DFT results

compound & symmetry & case & functional & remark & result \\
\hline
diamond-cubic Ge & Fd-3m & interstitial Al, charge +1 & DFT (r2SCAN) & - & on-site force constant of Al (in any direction) 5.9 eV/Å² \\
B1 magnesium monoxide & - & interstitial aluminum ($\mathrm{Al_{i}}$), defect charge of +3 & hybrid DFT (HSE06) & - & on-site force constant of Al (in any direction) 41.1 eV/Å² \\
cubic diamond (carbon) & - & substitutional aluminum (AlC), q = +1, spin state 2S = 2 & DFT-PBEsol & rough, as its spin state depends on the k-points & on-site force constant of Al (softest direction) 29.2 eV/Å²; on-site force constant of Al (intermediate direction) 29.2 eV/Å²; on-site force constant of Al (stiffest direction) 40.4 eV/Å² \\
bixbyite In2O3 & Ia-3 & interstitial Al, charge +3 & DFT-PBEsol & - & on-site force constant of Al (softest direction) 25.8 eV/Å²; on-site force constant of Al (intermediate direction) 29.6 eV/Å²; on-site force constant of Al (stiffest direction) 30.9 eV/Å² \\
zinc-blende GaSb & F-43m & Al on Ga's site, neutral & hybrid DFT (HSE06) & - & on-site force constant of Al (in any direction) 8.8 eV/Å² \\
β-trisilicon tetranitride & - & aluminum on the silicon site (AlSi), defect charge of -1 & hybrid DFT (HSE06) & its small supercell probably lowers the symmetry & on-site force constant of Al (softest direction) 23.7 eV/Å²; on-site force constant of Al (intermediate direction) 26.3 eV/Å²; on-site force constant of Al (stiffest direction) 29.1 eV/Å² \\
zinc-blende gallium monoarsenide & - & interstitial aluminum ($\mathrm{Al_{i}}$), defect charge of +1 & DFT (r2SCAN) & - & on-site force constant of Al (softest direction) 7.6 eV/Å²; on-site force constant of Al (intermediate direction) 7.6 eV/Å²; on-site force constant of Al (stiffest direction) 12.2 eV/Å² \\